## a-SiO2 (1.4 free OH nm⁻²), etch step (*O)3Si(OH) + HF(g) + NH3(g) → (*O)3SiF + H2O(g) + NH3(g) (HF replacing OH, with NH3 as the proton's relay), at the Si that starts bonded to O at 1.62, O at 1.64, O at 1.64 and O at 1.66 Å, whose 1.62 Å bond breaks, 1.45 nm² cell
rev-vdW-DF2//r²SCAN+rVV10 results
remark: r2SCAN+rVV10 missed its lab check on barriers; a higher saddle may lie on the way; a lower path may exist; one patch of a glass that a learned potential made; one site of one small amorphous model; other bonds change too; the barrier may be largely the molecule's release from another site; the saddle covers only part of the step; the surface is metastable, as it has a lower form
activation barrier (from the adsorbed state): 1.24 eV
transition-state energy (relative to the separated reactants): -0.74 eV
overall barrier (largest rise from any state to a later one, desorption included): 2.22 eV

## (OH + H)/Si(100)-(2×1) at one pair per dimer with all OH along the same edge of the row, reaction O-H* + O-SiH3* → (O)2SiH2* + H2 (later ligand exchange; following O-H* + SiH3(NiPr2) → O-SiH3* + HNiPr2; the grafted Si is bonded to one O of the surface), 1.18 nm² cell
HSE06-D3(BJ)//r²SCAN+rVV10 with a CCSD(T) cluster correction results
remark: r2SCAN+rVV10 missed its lab check on barriers; may be largely strain
activation barrier: 1.83 eV
reverse barrier (from the adsorbed products): 2.50 eV

## (2×2) reconstruction of clean GaAs(111)A, reaction PH2C(CH3)3(g) → PHC(CH3)3* + H* (dissociative adsorption; PHC(CH3)3 goes to the Ga atom and H to the As atom) at two bonded surface atoms (bare Ga and bare As), 1.66 nm² cell
ωB97M-V//r²SCAN+rVV10 results
remark: r2SCAN+rVV10 missed its lab check on barriers
activation barrier (from the adsorbed state): 1.64 eV
transition-state energy (relative to the separated reactants): 0.74 eV
reverse barrier: 1.16 eV

## GaN(0001) with three OH and one H2O per four top-layer Ga atoms, one on each, etch step *Ga + *OH + HF(g) + HF(g) → *Ga-F + HF(g) + H2O(g) (HF turning OH into H2O, with a second HF as the proton's relay), 1.05 nm² cell
r²SCAN+rVV10 results
remark: not checked against measurements; a higher saddle may lie on the way; the polar slab has an unscreened field; the saddle covers only a later part of the step; the saddle may be that of another motion; the surface is metastable, as it has a lower form
activation barrier (from an intermediate): 0.37 eV
transition-state energy (relative to the separated reactants): -1.17 eV
overall barrier (largest rise from any state to a later one, desorption included): 1.32 eV

## hydroxylated bixbyite In2O3(111), with 3.4 bridging OH per nm², reaction OH* + EtOH → OEt* + H2O (surface group's replacement), 1.78 nm² cell
ωB97M-V//r²SCAN+rVV10 results
remark: not checked against measurements; the barrier may be largely the molecule's release from another site
activation barrier (from the adsorbed state): 0.51 eV
transition-state energy (relative to the separated reactants): -0.73 eV
reverse barrier (from an intermediate): 0.27 eV
overall barrier (largest rise from any state to a later one, desorption included): 1.09 eV

## pristine anatase TiO2(001), etch step *TiF2 + HF(g) → *TiF2-F + H (on 1 F) (HF splitting its H-F bond; once the site has reacted with 2 HF), 1.28 nm² cell
RPBE//r²SCAN+rVV10 results
remark: not checked against measurements; a barrierless path may exist; a higher saddle may lie on the way; a lower path may exist; the saddle may be that of another motion; the surface is metastable, as it has a lower form
activation barrier (from the adsorbed state): 0.80 eV
transition-state energy (relative to the separated reactants): 0.53 eV

## clean InN(000-1)-(2×2) with In adatoms, reaction Al(CH3)3(g) → Al(CH3)2* + CH3* (dissociative adsorption; Al(CH3)2 goes to the N rest atom and CH3 to the In adatom) at an adatom and the nearest rest atom (bare In and bare N), 1.30 nm² cell
r²SCAN+rVV10 results
remark: this method missed its lab check on barriers
activation barrier (from the adsorbed state): 0.02 eV
transition-state energy (relative to the separated reactants): -3.01 eV
reverse barrier: 0.66 eV

## H/AlN(0001), with the reaction site excluded from the H coverage, reaction AlCH3(g) + NH2* → NH(AlH(CH3))* (insertion in a surface bond) at a surface Al atom, H on three top atoms in four, a neighbouring Al bears H, 1.00 nm² cell
r²SCAN+rVV10 results
remark: not checked against measurements; a lower path may exist; the path was followed in a higher electronic state; the surface has already gained unpaired spins; the surface rearranged as it relaxed
activation barrier (from the adsorbed state): 0.86 eV